Computed values

With CCSD(T) with measured sublimation enthalpies, we obtain for the reaction Zn(C2H5)2(g) + MoO2Br2(g) → Mo(s) + ZnBr2(g) + C2H6(g) + 2 CO(g) + 2 H2(g) an enthalpy change of the reaction at 298 K of -0.18 eV.